ordered GaSb$_{0.5}$As$_{0.5}$ (No. 25), +1% biaxial strain in the (001) plane | DFT-PBE | a-axis lattice constant 4.280 Å | cell length b 12.88 Å | c 5.902 Å | mass density 5.147 g cm⁻³ | mean NN distance 2.559 Å | distance from gallium to the closest atom in its first coordination shell 2.508 Å